Simulation summary

1. freestanding ZrO₂ membrane with (001) faces and 6 cation layers, derived from the polar oIII polymorph (Pca2_1), polar axis ∥ c, 1×2 cell (53 Å²), per cell: 2 OH⁻ added on the (+) face, as many H⁺ on the (−) face, 1 mid-film Zr replaced by Be, 1 O vacancy: r2SCAN on r2SCAN+rVV10 geometries (remark: not checked against measurements; includes a rearrangement of a face) E_sol per Be (wurtzite BeO → monoclinic ZrO₂) 1.350 eV per Be